Computed values

We ran HSE06 hybrid DFT on a thin film exposing the (110) face of SrCaAuAg (around 8 angstroms thick, outermost silver swapped out for zinc) and found that its calculated band-gap energy is 0.00 eV. We ran r2SCAN meta-GGA on the (110) surface plane of VNi$_2$Al (space group No. 123) (d$_{slab}$ = 9.3 Å) (remark: doubtful: the cells may be in different spin or electronic states, so their differences needn't come from the stated change) and found that its work function φ is 4.58 eV. We ran DFT (PBEsol) on the (100) surface of CuZn3Ga (space group Cmcm) (6.4 Å film) (remark: doubtful) and found that its density of states N(E) averaged over approximately E$_F$ ± 0.2 eV is 0.384 states/eV per atom. When a neutral H interstitial in TlCdSbBr6 (space group P312) (27-atom cell, from the pure elements) is calculated with HSE06 hybrid DFT (remark: doubtful: it includes the strain energy of another functional's geometry), the E$_{form}$ is 1.60 eV. We ran N12 on a neutral Ni vacancy in Ti4MoNi (space group P4/mmm) (24-atom cell) and found that its density of states N(E) averaged over approximately E$_F$ ± 0.4 eV is 1.550 states/eV per atom. When a neutral O vacancy in Zr5N5O2 (space group C2/m) (36-atom cell) is calculated with MGGAC, the density of states N(E) averaged over approximately E$_F$ ± 0.4 eV is 0.147 states/eV per atom. When the (010) surface plane of La$_3$NTeSe (space group No. 11) (d$_{slab}$ = 6.3 Å) is calculated with HSE06 hybrid DFT, the work function φ is 2.64 eV. When a nanosheet of In$_2$SeS (space group No. 31) (3-layer) is calculated with rVV10, the IP is 5.80 eV. We ran MACE-MPA-0 (machine-learned potential) on IrInO$_4$ (space group No. 109) and found that its formation energy per atom is -1.17 eV atom⁻¹. We ran DFT (PBEsol) on the (110) surface of Ta3Au (space group P4/mmm) (7.1 Å film) and found that its work function φ is 4.66 eV. When MgHfRh4Zn2 (space group P4/mmm) is calculated with r2SCAN meta-GGA, the density of states N(E) averaged over approximately E$_F$ ± 0.4 eV is 0.371 states/eV per atom. When SrCaNF (space group No. 160) is calculated with r2SCAN+SOC, the formation energy per atom is -2.15 eV atom⁻¹.